First-principles data

rhombohedral GaInO<sub>4</sub>Zn (space group R3m, No. 160), Ir at the In position by HSE06 hybrid DFT => zero phonon line (hole capture at charge 0) 1.92 eV, relaxation energy (hole capture at charge 0) 0.73 eV, mean phonon energy (hole capture at charge 0) 61 meV, lower bound on the Huang Rhys factor (hole capture at charge 0) 12.0, classical barrier to nonradiative capture (hole capture at charge 0) 0.49 eV, emission peak if radiative (hole capture at charge 0) 1.20 eV
α-cristobalite SiO<sub>2</sub>(101) surface with 4.9 single silanol groups per nm², C atom (in C13H17HfO4; bonded to H, O and 2 C) of the adsorbed product of the step O-Hf(MeCp)2(OMe)* + O3 → O-Hf(MeCp)(OMe)(MeCpO3)* (earlier: Hf(MeCp)2Me(OMe) binds at O-H and loses Me as CH4), areal coverage of 0.61 per square nanometer by HSE06 ΔSCF on r2SCAN+rVV10 geometries (remark: its lab check passed, but had no case like this; the product may have lower forms) => core-level C 1s binding energy (from the vacuum level of the adsorbate-free surface, calibrated to one measured line) 291.92 eV
4H-CSi (space group P6<sub>3</sub>mc, No. 186), Al in an interstitial position, at the energy minimum of the migration path by r2SCAN meta-GGA (remark: not checked against measurements) => lowest principal value of the elastic dipole (positive if it expands the crystal) (charge +3, Fermi level at the valence band top) 7.3 eV, middle principal value of the elastic dipole (positive if it expands the crystal) (charge +3, Fermi level at the valence band top) 21.0 eV, highest principal value of the elastic dipole (positive if it expands the crystal) (charge +3, Fermi level at the valence band top) 21.0 eV
gas-phase reaction TiHCl3 → TiCl3 + H by a collision-limit estimate on ωB97M-V//PBE0-D3(BJ) (remark: not checked against measurements) => log10 of an upper bound on the high-pressure rate constant in s⁻¹ (200 °C) -5.7, log10 of an upper bound on the high-pressure rate constant in s⁻¹ (300 °C) -1.9, log10 of an upper bound on the high-pressure rate constant in s⁻¹ (400 °C) 0.8
gaseous AlMe(CF3), name: methyl(trifluoromethyl)aluminium by ωB97X-D3(BJ) => Hirshfeld charge on the Al atom 0.43 e, Hirshfeld charge on the methyl ligand -0.15 e, Hirshfeld charge on the trifluoromethyl ligand -0.28 e, Hirshfeld spin population on the Al atom 0.78, Hirshfeld spin population on the methyl ligand 0.12, Hirshfeld spin population on the trifluoromethyl ligand 0.10
SiMe3(NMe2) adsorbed on β-Si3N4(0001) with 6.0 F and 6.0 NH per nm², coverage 0.67 per nm², intact by CCSD(T)-corrected RPA+rSE//r2SCAN+rVV10 (remark: not checked against measurements) => adsorption energy (negative if bound) -0.43 eV
o-HfO<sub>2</sub> (Pca2₁, polar), (111) film at 0% in-plane biaxial strain, single-domain switching, cross-plane oxygen motion through Pbcm by DFT-LDA (remark: not checked against measurements) => switching barrier 171.7 meV per formula unit, spontaneous polarization (half the charge switched along c) 67.4 μC/cm²
interfacial Ti in the Mo(110)/SiO<sub>2</sub>(0001) coincidence interface (crystalline SiO<sub>2</sub>, α-quartz structure, O-terminated), substituting on the most open Mo site, one solute atom per 1.19 nm², matched at 17:6 surface cells, rotated by 4.7°, SiO<sub>2</sub> strained by -0.9% and -4.3% by r2SCAN meta-GGA (remark: not checked against measurements; an idealized interface, with no sites tried inside the SiO2; the partner has distorted) => segregation energy from a substitutional site in bulk Mo (negative if bound) 0.12 eV
amorphous MoO<sub>3</sub> with 4.1 OH/nm² (model of the native oxide on Mo), HfCl4 adsorbed on a full inhibitor layer of aniline (bound by aniline + OH* → C6H6N* + H2O; 2.7 per nm²), less one molecule per cell,, in-plane cell area 1.46 nm² by transition-state theory on HSE06-D3(BJ)//r2SCAN+rVV10 (remark: not checked against measurements; one patch of a glass that a learned potential made; with estimated vibrations) => Arrhenius activation energy of molecular desorption (250 °C) 1.17 eV, log10 of the rate constant of molecular desorption in s⁻¹ (150 °C) 3.8, log10 of the rate constant of molecular desorption in s⁻¹ (250 °C) 6.5, log10 of the rate constant of molecular desorption in s⁻¹ (350 °C) 8.3
calcium- and tantalum-codoped wurtzite GaN, with 8.33% and 4.17% of cation sites occupied, respectively, unstressed, one Ga<sub>42</sub>Ca<sub>4</sub>Ta<sub>2</sub>N<sub>48</sub> SQS, +P to −P along the lowest unconstrained path located, 48 f.u. switched by r2SCAN meta-GGA (remark: not checked against measurements) => switching barrier 90.9 meV per formula unit
the aqueous equilibrium [Fe(H2O)6]³⁺ + H3SiO4⁻ ⇌ [Fe(H3SiO4)(H2O)5]²⁺ + H2O, ligand, in any protonation state: silicate by PBE0-D3(BJ)/SMD//B3LYP-D4 with 12 explicit outer waters (remark: the same calculation in ωB97M-V/SMD missed its lab check; the method's mean absolute error on like measurements is 2.2 log units) => log10 of the binding constant at 25 °C 8.4
W(CH<sub>3</sub>)F<sub>5</sub>···Al(CH<sub>3</sub>)<sub>2</sub>F product complex formed by gas-phase ligand exchange between WF<sub>6</sub> and Al(CH<sub>3</sub>)<sub>3</sub>, multiplicity: singlet by ωB97X-D3(BJ) => entropy at 298 K and 1 bar relative to the separated reactants -175.2 J/(mol K), F-Al distance (additional bond between the two reactants) 1.84 Å, F-Al Mayer bond order (additional bond between the two reactants) 0.53, total Hirshfeld charge on the first reactant's atoms -0.12 e
amorphous indium gallium oxide with an atomic In:Ga ratio of 1:5, O vacancy holding one H (charge 0; as H on metal; the missing O was bonded to 1 In and 2 Ga; nearest metals Ga at 1.8 Å, Ga at 2.0 Å, In at 2.1 Å, Ga at 3.6 Å and Ga at 3.6 Å) by r2SCAN meta-GGA (remark: not checked against measurements; a learned potential made the glass; it may ionize in a larger cell; this form is never the stable one in HSE06) => standard deviation of the whole ESR pattern from In, Ga and H hyperfine splittings 152.8 mT, standard deviation of the whole ESR pattern from In, Ga and H hyperfine splittings (without the nucleus that adds most) 28.8 mT, participation ratio of the spin (as a share of a cell of about 180 atoms) 0.023
single Cu adatom on a free-standing pristine GaS monolayer, initial adsorption site, periodic layer of 64 atoms per supercell by r2SCAN+rVV10 => highest filled level relative to the vacuum (on the atom's side) -4.11 eV, lowest empty level relative to the vacuum (on the atom's side) -3.74 eV
amorphous In-Ga-Zn-O (In:Ga:Zn = 3:1:1), In atom (bonded to 5 O; 3.51 Å from the defect) at an O vacancy holding one H (charge +1; as H on metal; the missing O was bonded to 1 In and 3 Zn; nearest metals Zn at 2.0 Å, Zn at 2.1 Å, Zn at 2.4 Å, In at 2.5 Å and In at 3.0 Å) by LAK on r2SCAN geometries (remark: such values missed their lab check, which had only other elements; a learned potential made the glass; the sign means little, as η is near 1) => quadrupole coupling C_Q of ¹¹⁵In 149 MHz
gaseous InHCl2, name: dichlorohydridoindium by ωB97M-V//ωB97X-D3(BJ) => In 5p share of the extra electron's orbital in the relaxed anion 37 %, In 5s share of the extra electron's orbital in the relaxed anion 29 %, Cl 3p share of the extra electron's orbital in the relaxed anion 17 %, H 1s share of the extra electron's orbital in the relaxed anion 11 %, share of the extra electron's orbital in the relaxed anion that lies outside the free atoms' occupied shells 7 %, root-mean-square radius of the extra electron's orbital in the relaxed anion 2.1 Å
reaction MoO2(acac)2* + H* → MoO2(acac)* + Hacac* on Mo(110), Hacac: acetylacetone (enol), acac: acetylacetonate by rev-vdW-DF2 (remark: this method puts whole depositions too far uphill) => reaction energy (each species adsorbed separately) -0.34 eV
diamond cubic Si (space group Fd-3m, No. 227), substitutional B adjacent to F in an interstitial position, q = 0 by r2SCAN meta-GGA (remark: such values missed their lab check; one k-point can split like atoms by about 0.3 eV; the frozen core may make Si's shifts 10 to 20% too large) => initial-state Si 2p binding-energy shift from the perfect crystal (mean over 2 atoms 5.4 Å from the defect's centre) 0.13 eV
hexagonal AlN<sub>3</sub>Ti<sub>4</sub> (space group P6<sub>3</sub>/mmc, No. 194), at the r2SCAN equilibrium geometry by HSE06 + Boltzmann transport with a constant mean free path (remark: the same calculation in r2SCAN missed its lab check; a component's sign depends on the scattering that is assumed) => ordinary weak-field Hall coefficient at 295 K (negative if electron-like) (field along a) 8.13 ×10⁻¹⁰ m³/C, ordinary weak-field Hall coefficient at 295 K (negative if electron-like) (field along c) 7.83 ×10⁻¹⁰ m³/C, ordinary weak-field Hall coefficient at 295 K (negative if electron-like) (averaged over directions) 8.03 ×10⁻¹⁰ m³/C
an O vacancy with added F near the interface of amorphous Al2O3 on amorphous InGaZnO4, 2.5 Å into the amorphous InGaZnO4 from interface 2 by HISS (remark: one site in one model; a nearby site is lower; a lower state of another sort isn't counted; not checked against measurements) => binding energy (positive if bound) relative to a free F atom (charge +1 before and after) 6.17 eV
corundum (Al<sub>2</sub>O<sub>3</sub>), N at the O position adjacent to an O-site vacancy, charge +1, atom: O with 4 Al at 1.88 to 2.05 Å, 2.5 Å from the defect by r2SCAN ΔSCF (remark: such values missed their lab check) => core-level O 1s binding-energy shift (relative to the perfect crystal) 0.61 eV, initial-state part of the O 1s shift (relative to the perfect crystal) 0.82 eV, final-state (screening) part of the O 1s shift (relative to the perfect crystal) -0.21 eV
aqueous cleavage of the Sb-O bond of Sb(OH)2-OSb(OH)2 (a cluster model of the native oxide of a III-V compound of Sb) by F⁻, 3 added explicit waters, c(etchant) = 1 mol/L, along the associative path by ωB97M-V/SMD//B3LYP-D4 (remark: this method missed its lab check; no saddle was found, so a constrained structure stands in for it) => electronic energy of the fourth transition state relative to the separated reactants (Sb-O breaks) -9.7 kJ/mol
Laves phase Bi<sub>2</sub>K, at the r2SCAN equilibrium geometry by DFT (PBEsol) (remark: without dispersion, so weakly bound layers or chains may lie too far apart) => ballistic conductance per area (across the (001) plane) 0.509 ×10¹⁵ S/m², ballistic conductance per area (across the (110) plane) 0.514 ×10¹⁵ S/m², ballistic conductance per area (across the (111) plane) 0.462 ×10¹⁵ S/m²
the gas-phase dissociative ionization e⁻ + WCl(NH2) → W(NH2)⁺ + Cl + 2 e⁻ by ωB97M-V//ωB97X-D3(BJ) (remark: not checked against measurements; a ground state's spin is unsure) => thermochemical threshold energy at 0 K 11.49 eV
single NH<sub>3</sub> molecule on free-standing 1L h-BN with a triangular N-centred four-atom vacancy whose 6 edge atoms are replaced by O, at the transition state for permeation by r2SCAN+rVV10 => theoretical gap between the filled and empty levels at Γ (in a periodic sheet of 68 atoms) 3.57 eV
aqueous conversion of [Fe(C2H8N2)(H2O)4]²⁺ (octahedral, quintet, ligand bound by 2 amine N) to [Fe(C2H8N2)(H2O)5]²⁺ (octahedral, quintet, ligand bound by 1 amine N), balanced by liquid water; ligand, in any protonation state: ethylenediamine by PBE0-D3(BJ)/SMD//B3LYP-D4 with no outer waters (remark: not checked against measurements) => standard Gibbs energy change at 25 °C 33.3 kJ/mol
amorphous TiO<sub>2</sub> with 4.1 OH per square nanometre, following O-H* + MoOF<sub>4</sub> → O-MoOF<sub>3</sub>* + HF, reaction MoOF3* + H2 → MoHF3(OH)*, in-plane cell area 1.46 nm² by r2SCAN+rVV10 (remark: not checked against measurements; one patch of a glass that a learned potential made; the reference surface relaxed to a lower form) => activation barrier (from the adsorbed state) 1.75 eV, transition-state energy (relative to the separated reactants) 1.61 eV, reaction energy (from the separated reactants to the adsorbed products) 0.74 eV
orthorhombic Pt<sub>2</sub>W (space group Immm, No. 71), lattice parameters a < b < c by r2SCAN + Boltzmann transport with electron-phonon scattering (remark: this method missed its lab check on Hall coefficients for a constant mean free path; so anisotropic that a polycrystal's value can lie far from the mean) => ordinary weak-field Hall coefficient at 295 K (negative if electron-like) (field along a) 4.26 ×10⁻¹⁰ m³/C, ordinary weak-field Hall coefficient at 295 K (negative if electron-like) (field along b) 2.38 ×10⁻¹⁰ m³/C, ordinary weak-field Hall coefficient at 295 K (negative if electron-like) (field along c) 3.64 ×10⁻¹⁰ m³/C, ordinary weak-field Hall coefficient at 295 K (negative if electron-like) (averaged over directions) 3.43 ×10⁻¹⁰ m³/C, phonon-limited Hall mobility at 295 K (from the means over directions) 21 cm²/(V s)
Co adatom defect in free-standing monolayer WSe<sub>2</sub> (2H phase) by rev-vdW-DF2 (remark: not checked against measurements) => formation energy when neutral (from hcp Co) 3.09 eV
reaction 1/2 [RhCl(PF3)2]2(g) + 1/2 HCOOH(g) → Rh(s) + 2 PF3(g) + 1/2 CO2(g) + HCl(g) by r2SCAN+rVV10//rev-vdW-DF2 (remark: this method missed its lab check, putting depositions too far uphill) => electronic reaction energy 1.66 eV, reaction free energy with each gas at 1 bar (200 °C) -0.38 eV, reaction free energy with each gas at 1 bar (300 °C) -0.75 eV, reaction free energy with each gas at 1 bar (400 °C) -1.12 eV
reaction Ti(HN(CH3)2)N* → TiN* + HN(CH3)2* on N/Ti-terminated TiN(100) by harmonic transition-state theory on optB88-vdW//rev-vdW-DF2 (remark: the same calculation in rev-vdW-DF2 missed its lab check on barriers) => log10 of the forward rate constant in s⁻¹ (200 °C) 4.4, log10 of the forward rate constant in s⁻¹ (300 °C) 5.8, log10 of the forward rate constant in s⁻¹ (400 °C) 6.7, log10 of the backward rate constant in s⁻¹ (300 °C, per site at unit coverages) 9.0
rutile TiO2 with 2 Ga for Ti and 1 O vacancy in 8 formula units, lowest arrangement found, (001) film at -2% biaxial strain, space group Cm, the ideal rutile cell's axes a ≤ b by DFT-LDA (remark: not checked against measurements; functionals disagree on whether it's polar; undoped rutile TiO2 comes out much too soft; includes local shifts around the defects) => mean polar displacement of Ti along a 0.061 Å, mean polar displacement of Ti along b 0.061 Å, mean polar displacement of Ti along c 0.067 Å, ionic polarization from formal charges 12.8 μC/cm²